{"formula": "amorphous oxide of Ga and Zn in the atomic ratio 1:2", "case": "Ga atom (with a share of the trapped electrons; neighbours O at 1.90, 1.90, 2.08 and 2.12 Å; nearest metal Zn at 2.85 Å; 1.8 Å from the defect) at an O vacancy (charge 0; the missing O was bonded to 1 Ga and 3 Zn; nearest metals Zn at 1.6 Å, Zn at 1.7 Å, Ga at 1.8 Å, Zn at 2.3 Å and Zn at 3.5 Å)", "xc": "LAK on r²SCAN geometries", "remark": "such values missed their lab check; a learned potential made the glass; the sign means little, as η is near 1", "gallium-71 quadrupolar coupling C_Q [MHz]": 8.3, "ηQ": 0.76}
{"formula": "F_S in free-standing monolayer 2H-WS2 under 4% biaxial tensile strain", "xc": "rev-vdW-DF2", "remark": "not checked against measurements", "neutral formation energy from F2 gas and α-S [eV]": 0.04}
{"formula": "gas-phase formation of HfH(CH3O)3 and GeH3OCH3 from Hf(CH3O)4 and GeH4 via ligand exchange", "xc": "collision-limit rate theory on PBE0-D3(BJ)//ωB97X-D3(BJ)", "remark": "not checked against measurements; no saddle was found, and the real rate may be far lower", "upper-bound log₁₀[k∞(100 °C)/(cm³ molec⁻¹ s⁻¹)]": -27.5, "upper-bound log₁₀[k∞(200 °C)/(cm³ molec⁻¹ s⁻¹)]": -23.2, "upper-bound log₁₀[k∞(300 °C)/(cm³ molec⁻¹ s⁻¹)]": -20.3, "upper-bound log₁₀[k∞(400 °C)/(cm³ molec⁻¹ s⁻¹)]": -18.3}
{"formula": "amorphous oxide with a metal composition of In:Ga:Zn = 1:4:1", "case": "O atom (bonded to 3 Ga; 2.66 Å from the defect) at an O vacancy holding two H (charge 0; as two H on metals; the missing O was bonded to 3 Ga; nearest metals Ga at 2.1 Å, Ga at 2.3 Å, Ga at 2.9 Å, Zn at 3.0 Å and Ga at 3.2 Å)", "xc": "r2SCAN", "remark": "not checked against measurements; a learned potential made the glass; includes a lasting rearrangement of the glass; with the core hole its sign may differ", "initial-state contribution to the O 1s binding energy shift from the average over O atoms in the defect-free film [eV]": 0.13, "O 1s binding energy shift in the initial-state approximation, relative to the same atom without the defect [eV]": 0.07}
{"formula": "amorphous oxide of In and Ga in the atomic ratio 1:1", "case": "In atom (bonded to 6 O at 2.05 to 2.57 Å), quenched sample no. 8, free of defects", "xc": "r2SCAN", "remark": "such values missed their lab check, which had only other elements; a learned potential made the glass", "C_Q (e²qQ/h) of ¹¹⁵In [MHz]": 286, "ηQ": 0.80}
{"formula": "α-cristobalite SiO2(101) with 4.9 single silanols per nm²", "case": "reaction O-Zr(NEtMe)3* + O3 → O-Zr(NEtMe)2(NMeCHMe-OOOH)* (oxidant's insertion; following O-H* + Zr(NEtMe)4 → O-Zr(NEtMe)3* + HNEtMe; the grafted Zr is bonded to one O and one OH of the surface), 1.63 nm² cell", "xc": "r²SCAN+rVV10", "remark": "not checked against measurements", "energy of reaction, from isolated reactants to product [eV]": -2.41}
{"formula": "bare (111)-oriented Ir", "case": "band of the symmetric C-H stretch of CH3 bonded to Pt (3 modes per cell) at the reacting site after the step Pt(MeCp)Me3 → C9H15Pt* + H* (Pt(MeCp)Me3 dissociates at a C-H bond of the ring's methyl), cell covering 1.0 square nanometres", "xc": "r²SCAN+rVV10", "remark": "not checked against measurements; the product may have lower forms", "IR intensity per cell from the dynamic dipole normal to the surface [km/mol]": 24}
{"formula": "amorphous SiBCN containing 8 atomic percent hydrogen (modeled as Si28B24N54C8H10)", "case": "reaction Si-C + CH3OH → Si-OCH3 + H-C of one molecule with one Si-C bond, single bond of length 1.82 Å chosen for a low saddle-point energy, nearest neighbours 3 N and 1 C for the attacked Si, 1 B and 2 Si for the leaving C, angles to the bond at the latter 106° and 133°", "xc": "PBE0-D3(BJ) on r²SCAN+rVV10 geometries", "remark": "barely checked against measurements; the glass is a bond-switching model; other bonds change too; this glass's gap and easiest reactions may be those of defects; probably about 0.2 eV too low, to judge by coupled cluster on molecules; the attacked bond doesn't fully break; counted from a lower form of the glass", "energy of the transition state with respect to the separated reactants (free molecule and glass) [eV]": 0.07}
{"formula": "acac release from adsorbed SiI2OC(CH3)(CHC(CH3)(O)) to give adsorbed acac and adsorbed SiI2 on Ni/Si-terminated NiSi(010) (axes b < a < c)", "case": "acac: acetylacetonate", "xc": "optB88-vdW//rev-vdW-DF2", "remark": "the same calculation in rev-vdW-DF2 missed its lab check; the saddle has no imaginary mode on a rigid slab; the barrier may be too low, as DFT didn't follow the whole path", "forward activation barrier from the adsorbed reactant [eV]": 0.88}
{"formula": "cubic RuSi (ruthenium silicide)", "sg": "Pm-3m", "case": "shear plane (112), shear direction [-1-11], remaining stresses zero", "xc": "r2SCAN", "remark": "past the first instability in r2SCAN", "lowest phonon frequency at 17.5% shear strain (small-supercell wavevectors, translational modes excluded, negative if imaginary) [THz]": -1.33}
{"formula": "otherwise H-terminated Ge(110)", "case": "band of the Ge-H stretch of GeH bonded to three Ge (2 modes per cell) beside the reacting site before the step B2H6(g) → BH3* + BH3(g) (at two bonded surface atoms (bare Ge and bare Ge)), cell covering 1.4 square nanometres", "xc": "r²SCAN+rVV10", "bond length averaged over the stretching bonds [Å]": 1.547, "longitudinal interatomic force constant (Cartesian IFC) of the bond [eV/Å²]": 14.6}
{"formula": "the intermediate in the aqueous cleavage of the Sn-O bond of Sn(OH)3-OSn(OH)3 (a cluster model of SnO2) by H3PO4", "case": "6 further explicit waters, etchant at 1 mol/L, a path on which the metal first binds the new group; at this point: with the bond whole and a new group other than water on the metal", "xc": "B3LYP-D4/C-PCM", "Sn–O_LG distance (LG: leaving group) [Å]": 2.081}
{"formula": "polar o-Hf0.5Zr0.5O2 with 3.12% of the cations replaced by Ba and 1.56% of the O sites left vacant as compensation", "case": "ε = +1% (biaxial), (111) film, Zr16Hf15BaO63 SQS supercell, uniform P reversal, spacer and polar layers trading places", "xc": "HSE06 on r²SCAN+rVV10 geometries", "remark": "the band's highest image may be no saddle; another path to the same state is lower", "theoretical VBM–CBM gap (at the transition state) [eV]": 5.47}
{"formula": "amorphous oxide with a metal composition of In:Ga:Zn = 2:3:1", "case": "O atom (bonded to 2 In and 1 Zn; 2.91 Å from the defect) at an O vacancy (charge 0; the missing O was bonded to 3 In; nearest metals In at 1.4 Å, In at 2.1 Å, In at 2.2 Å, Ga at 3.1 Å and Zn at 3.3 Å)", "xc": "r2SCAN", "remark": "such values missed their lab check; a learned potential made the glass", "¹⁷O QCC (C_Q) [MHz]": 5.11, "ηQ": 0.84}
{"formula": "bare β-Si3N4(0001)", "case": "F atom (in F2S; bonded to S; F-S 1.54 Å) of reacted SF6 (split into F2S (on N) and 4 × F (on Si)), coverage 0.67 per nm²", "xc": "HSE06 ΔSCF on r²SCAN+rVV10 geometries", "remark": "its lab check passed, but had no case like this; the surface is metastable, as it has a lower form; other products may be lower", "F 1s core ionization energy (relative to the vacuum level of the surface with no adsorbate, calibrated using one experimental peak) [eV]": 693.61}
{"formula": "amorphous In-Ga-Zn oxide (In:Ga:Zn = 3:2:1)", "case": "H on metal at an O vacancy holding two H (charge 0)", "xc": "r2SCAN", "remark": "such values missed their lab check, which had only other elements; a learned potential made the glass; some sites include a lasting rearrangement of the glass", "site-averaged ²H NMR quadrupolar coupling magnitude C_Q (16 sites) [MHz]": 0.072, "smallest absolute ²H quadrupole coupling constant C_Q among 16 sites [MHz]": 0.047, "largest absolute ²H quadrupole coupling constant C_Q among 16 sites [MHz]": 0.106, "standard deviation (1σ) of the magnitude of the ²H quadrupolar coupling constant C_Q over 16 sites [MHz]": 0.015, "average absolute quadrupolar coupling constant C_Q of H-2, 3 sites bonded to 1 Ga and 1 Zn [MHz]": 0.081, "average absolute quadrupolar coupling constant C_Q of H-2, 6 sites bonded to 1 In and 1 Ga [MHz]": 0.066}
{"formula": "diamond cubic Si", "sg": "Fd-3m", "case": "defect pair of a substitutional S atom and interstitial O (S_Si–O_i), N↑ − N↓ equivalent to 0 μB at q = +2 and 1 μB at q = +1", "xc": "HISS", "remark": "this method missed its lab check", "(+2/+1) level relative to the valence band maximum [eV]": 0.62, "(+2/+1) level's depth below the conduction band minimum [eV]": 0.80}
{"formula": "adsorbed iodine atom on a ruthenium (0001) surface already bearing 2.5 acetylacetonate groups per square nanometer", "case": "1.59 nm² cell, acac: acetylacetonate", "xc": "rev-vdW-DF2", "d_min(I–Ru), adsorbate I to surface Ru [Å]": 2.71}
{"formula": "4H-SiC", "case": "defect pair of a Cl dopant on a C site and a Mg dopant on a Si site (Cl_C–Mg_Si), 4H polytype, charge +1, on the C site with 4 Si at 1.89 Å and the Si site with 4 C at 1.89 to 1.90 Å, atom: C with 3 Si at 1.81 to 1.83 Å and 1 Mg at 2.01 Å, 2.0 Å from the defect", "xc": "r2SCAN", "ground-state Bader charge of C [e]": -2.75, "defect-induced change in the Bader charge on carbon [e]": -0.02}
{"formula": "monoclinic InGaZnO4 (indium gallium zinc oxide)", "sg": "P2/m", "case": "interstitial N (N_i), Ga and Zn ordered in rows, charge 0, spin 1/2, about Cs symmetry, nucleus: O with 1 N at 1.34 Å and 2 In at 2.15 Å, 1.34 Å from the atom with the most spin", "xc": "DD-PBE0 on HSE06 geometries", "isotropic ¹⁷O HFCC [MHz]": -17.2, "electron–nuclear dipolar coupling constant T for ¹⁷O (A∥ = A_iso + 2T) [MHz]": -34.6, "Voronoi spin population of the atom [electrons]": 0.185}
{"formula": "gaseous Mo(SiHCl2)I3", "xc": "PBE0-D3(BJ)//ωB97X-D3(BJ)", "remark": "the singlet is spin-contaminated, so the true gap may be twice this", "E(singlet) − E(triplet) [kJ/mol]": 33.3}
{"formula": "cubic Cu", "sg": "Fm-3m", "case": "bound vacancy–bromine pair", "xc": "PBEsol on rescaled r²SCAN geometries", "remark": "not checked against measurements; the small cell strains the interstitial, raising its energy", "log10 of the vacancy concentration per host atom required to trap 50% of the Br at 100 °C": -62.6, "log10 of the vacancy concentration per host atom required to trap 50% of the Br at 400 °C": -34.3, "log10 of the vacancy concentration per host atom required to trap 50% of the Br at 800 °C": -21.2}
{"formula": "amorphous oxide of Ga and Zn in the atomic ratio 1:1", "case": "O atom (bonded to 1 Ga and 3 Zn; to 1 Ga and 2 Zn without the defect; 3.06 Å from the defect) at an O vacancy holding two H (charge 0; as two H on metals; the missing O was bonded to 2 Ga and 1 Zn; nearest metals Ga at 1.7 Å, Ga at 2.9 Å, Ga at 3.1 Å, Zn at 3.6 Å and Ga at 3.7 Å)", "xc": "r2SCAN", "remark": "not checked against measurements; a learned potential made the glass; includes a lasting rearrangement of the glass; with the core hole its sign may differ", "initial-state contribution to the O 1s binding energy shift from the average over O atoms in the defect-free film [eV]": 0.31, "O 1s binding energy shift in the initial-state approximation, relative to the same atom without the defect [eV]": 0.37}
{"formula": "amorphous SiOCN containing 11 atomic percent hydrogen (modeled as Si40O40N18C10H14)", "case": "reaction Si-N + H2S → Si-SH + H-N of one molecule with one Si-N bond, one representative scissile bond of 1.81 Å making angles of 106° and 127° at N, first shells: 2 O and 2 N around the attacked Si, 3 Si around the leaving N", "xc": "rev-vdW-DF2 on r²SCAN+rVV10 geometries", "remark": "barely checked against measurements; the glass is a bond-switching model; probably about 0.2 eV too low, to judge by coupled cluster on molecules", "energy of the transition state with respect to the separated reactants (free molecule and glass) [eV]": 2.02, "energy barrier relative to the most stable pre-reaction complex at the bond [eV]": 2.37}
{"formula": "Si dangling bond (backed by three Si) with added Cl near the interface of SiO2 on Si0.75Ge0.25(001) strained to Si", "case": "d_int = 0.8 Å (in Si0.75Ge0.25, from interface #2)", "xc": "HISS", "remark": "one site in one model; the site was built around H, so may be tight; a lower structure may be missing; not checked against measurements", "binding energy with respect to atomic Cl (positive = exothermic binding), q = 0 → 0 [eV]": 3.35, "binding energy with respect to free atomic chlorine (positive if favorable) for a Fermi level at the Si0.75Ge0.25 valence band edge [eV]": 3.35, "energy gain on capture of a neutral Cl atom from vacuum (Fermi level at the centre of the Si0.75Ge0.25 gap, positive if exothermic) [eV]": 3.35, "binding energy relative to an isolated Cl atom with the Fermi level at the conduction band minimum of Si0.75Ge0.25 (positive = bound) [eV]": 3.17}
{"formula": "an extra Rh atom in phosphosilicate glass with one P to eight Si", "case": "charge +3, mean over cells' lowest sites", "xc": "r2SCAN", "remark": "the glass is a bond-switching model", "electrons lost by Rh according to Bader charge analysis [e]": 1.47, "total magnetic moment [μB]": 2}
{"formula": "orthorhombic HfO2 (hafnium oxide)", "sg": "Pca21", "case": "polar o-phase (b < c < a setting), (001)[100] shear, remaining stresses relaxed", "xc": "r2SCAN", "remark": "past the peak, where the crystal may have given way", "strain energy at 7.9% shear strain [meV/atom]": 18.8}
{"formula": "amorphous oxide with a metal composition of In:Ga:Zn = 1:1:2", "case": "O atom (bonded to 1 In, 1 Ga and 2 Zn; 2.70 Å from the defect) at an O vacancy (charge +2; the missing O was bonded to 2 In, 1 Ga and 1 Zn; nearest metals In at 2.3 Å, Zn at 2.5 Å, Ga at 2.8 Å, In at 2.8 Å and Ga at 3.0 Å)", "xc": "r2SCAN", "remark": "such values missed their lab check; a learned potential made the glass", "¹⁷O QCC (C_Q) [MHz]": -1.44, "ηQ": 0.62}
{"formula": "reaction Mo((CH3)3CN)2(N(CH3)2)2* → Mo((CH3)3CN)2(N(CH3)2)* + N(CH3)2* on Mo(321) precovered with 3.0 N(CH3)2 per nm²", "case": "1.67 nm² of surface per periodic cell", "xc": "harmonic transition-state theory on r²SCAN+rVV10//rev-vdW-DF2", "remark": "the same calculation in rev-vdW-DF2 missed its lab check on clean surfaces' barriers; the program warned about an electronic state; an adsorbed state may be short-lived; may be too fast, as any rise to the separated fragments isn't counted", "log10(k1/s⁻¹), forward step, T = 200 °C": 0.7, "log10(k1/s⁻¹), forward step, T = 300 °C": 1.6, "log10(k1/s⁻¹), forward step, T = 400 °C": 2.2}
{"formula": "tetragonal ordered AlSb0.5As0.5", "sg": "P-4m2", "case": "La dopant on an Al site (La_Al), ordered alloy, under the most favorable growth conditions for the defect, Δμ_La = -2.54 eV and Δμ_Al = 0 eV relative to the elemental phases", "xc": "r²SCAN+rVV10 with HSE06 band edges", "remark": "not converged with the cell's size; not checked against measurements", "defect formation energy of the 0 charge state for EF at the valence band edge [eV]": 2.33, "defect formation energy of the -1 charge state for EF at the valence band edge [eV]": 4.04, "E_form (EF at midgap) [eV]": 2.33}
{"formula": "excess Ir atom in non-crystalline Sc2O3", "case": "lowest-energy site per supercell, averaged over supercells", "xc": "r2SCAN", "remark": "not checked against measurements; a learned potential made the glass", "(+3/+2) level relative to the valence band maximum [eV]": 1.75, "(+2/+1) level relative to the valence band maximum [eV]": 1.83, "(+1/-1) level relative to the valence band maximum [eV]": 2.75}
{"formula": "the reaction CHOH* → COH* + H* on Al-terminated NiAl(100)", "xc": "rev-vdW-DF2", "remark": "not checked against measurements", "ΔE_rxn (species adsorbed separately) [eV]": 0.37}